{"compound": "Mo₂RhTa₃", "space_group": "P4/mmm", "method": "GGA-PBEsol", "volume [Å³ per atom]": 16.2}
{"compound": "Cu₂Sn", "space_group": "P4/nmm", "system": "Sn-site Cd, 1 in 8", "method": "GGA-PBEsol", "density of states within about 0.4 eV of the Fermi level [states/eV per atom]": 0.322}
{"compound": "Cu₂HfIn₂Ni₂Ti", "space_group": "P4̄m2", "system": "neutral Ti antisite on the Hf site, 32-atom cell", "method": "OFR2", "density of states within about 0.4 eV of the Fermi level [states/eV per atom]": 0.503}
{"compound": "Ca₂SnO₄ (dicalcium stannate)", "space_group": "Pbam", "system": "Sn-site Ir, 1 in 4", "method": "r²SCAN", "net spin moment of the cell [μB]": 1, "largest spin moment on one atom [μB]": 0.569}
{"compound": "delafossite copper aluminum dioxide", "space_group": "R3̄m", "system": "Cu-site Pb, 11.1% Pb", "method": "r2SCAN+rVV10", "remark": "doubtful: the moment doesn't fit the electron count, so bands are partly filled on this k-mesh", "net spin moment of the cell [μB]": 0.782, "largest spin moment on one atom [μB]": 0.060}
{"compound": "Cd₃S₃TeZn", "space_group": "Cm", "method": "r²SCAN", "lattice constant a [Å]": 15.60, "lattice constant b [Å]": 4.170, "lattice constant c [Å]": 7.230}
{"compound": "KCrO₂ (potassium chromite)", "space_group": "P6₃/mmc", "system": "(112̄0) slab, 4.6 Å film", "method": "HSEsol", "remark": "not the ground state", "magnetic moment [μB per atom]": 0.75}
{"compound": "Cr3Si-type trimolybdenum silicide", "system": "Mo-site W, 1 in 24", "method": "r²SCAN", "substitution energy [eV]": 0.36}
{"compound": "Hf₉In₂Ti", "space_group": "P4/mmm", "system": "Hf-site Ta (site 2 of 4), 1 in 18", "method": "r²SCAN", "substitution energy [eV]": 0.47}
{"compound": "IrSrTi (100) surface", "space_group": "P4/nmm", "system": "10.7 Å film", "method": "GGA-PBEsol", "work function [eV]": 3.18}
{"compound": "InMg₂NaSe₄", "space_group": "Ama2", "method": "r²SCAN", "volume [Å³ per atom]": 28.2}
{"compound": "Au₃In₄Sn₂ (100) surface", "space_group": "I4̄m2", "system": "4.6 Å film", "method": "r²SCAN", "surface energy [J/m²]": 0.61}